Formula	Functional	Remark	Result
LaRh2(110) [Fd-3m] deposited on strontium metatantalate (100) [Pnma]	r2SCAN+rVV10	this method failed a lab check: work of separation	work of separation 1.71 J m-2
scandium vanadate (100) [I41/amd] deposited on calcium sulfate (100) [Cmcm]	r2SCAN+rVV10	-	work of separation 1.15 J m-2; shortest distance across the interface 2.28 Å; interfacial dipole shift 0.470 eV
palladium thiophosphate (0001) [P-3m1] deposited on antimony telluride (0001) [R-3m]	r2SCAN+rVV10	-	work of separation 0.104 J m-2; shortest distance across the interface 3.33 Å; interfacial dipole shift 0.0827 eV
gallium antimonide (110) [F-43m] deposited on lead titanate (100) [P4mm]	r2SCAN+rVV10	-	work of separation 0.532 J m-2; shortest distance across the interface 1.97 Å; interfacial dipole shift 0.466 eV
Fm-3m TiC(100) on C2/c Cu6Sn5(110)	r2SCAN+rVV10	-	work of separation 1.86 J m-2; shortest distance across the interface 1.92 Å; CPD 0.0907 eV
I-42d MgGeP2(110) on Pnma YScO3(100)	r2SCAN+rVV10	-	work of separation 1.48 J m-2; shortest distance across the interface 1.86 Å; interfacial dipole shift 1.20 eV
platinum(100) [Fm-3m] deposited on Gd2BiO2(001) [I4/mmm], lattice match 2	r2SCAN+rVV10	-	work of separation 4.30 J m-2; shortest distance across the interface 3.09 Å; CPD 1.83 eV
Ti-terminated calcium titanate (010) with a gold(111) overlayer	r2SCAN+rVV10	this method failed a lab check: a work of adhesion's change between two substrates	work of separation 0.860 J m-2; work of adhesion (lesser of the work of separation and twice the metal surface energy) 0.863 J m-2; wetting angle 107 degrees
I4/mmm In(101) on Pnma Ir2Si(100), fit 2	r2SCAN+rVV10	-	work of separation 3.19 J m-2; shortest distance across the interface 2.62 Å; CPD -0.699 eV
Fm-3m Ir2P(100) on R-3m Ba3V2O8(01-12), fit 2	r2SCAN+rVV10	this method failed a lab check: work of separation	work of separation 1.14 J m-2
Pna21 CdP2(100) on Pm-3m SrTiO3(110)	r2SCAN+rVV10	-	work of separation 0.830 J m-2; shortest distance across the interface 2.22 Å; interfacial dipole shift 0.423 eV
SrPd5(10-10) [P6/mmm] deposited on magnesium oxide (100) [Fm-3m]	r2SCAN+rVV10	this method failed a lab check: work of separation	work of separation 0.882 J m-2